Calculated properties

tetragonal FeRh4Zn2Sn [P4/mmm, no. 123], 119Sn Mössbauer spectroscopy by r2SCAN => Sn isomer shift relative to CaSnO3 or SnO2 1.27 mm/s, Sn quadrupole splitting -0.05 mm/s, principal EFG component V_zz at the Sn site 0.54 ×10²¹ V/m², η_Q(Sn) 0.00